Computed values

| Compound | Space group | System | Functional | Remark | Result |
|---|---|---|---|---|---|
| C₄H₁₂CuN₂O₄ | P2₁/c | P = 1 GPa | HSE06+D3 | doubtful: two programs disagree under rVV10 | direction-averaged hole mass mh (harmonic mean) 4.225 m_e |
| AlCdAgTe₃ | Cm | +1.6% biaxial strain parallel to (001), zero out-of-plane strain | r²SCAN | doubtful | direction-averaged hole mass mh (harmonic mean) 0.672 m_e |
| Lu₂CN₂O₂ | P3̄m1 | - | GGA-PBEsol | - | direction-averaged hole mass mh (harmonic mean) 2.093 m_e; GH 30.87 GPa; polycrystalline Young's modulus (Hill) 86.20 GPa; second-order elastic constant C11 197.8 GPa; second-order elastic constant C12 102.0 GPa |
| GaAlN2 | Cm | +0.75% biaxial strain in the (100) plane | r²SCAN | - | direction-averaged hole mass mh (harmonic mean) 0.571 m_e; strain energy per atom 1.680 meV per atom; average in-plane stress (σxx + σyy)/2 (tensile > 0) 3.447 GPa |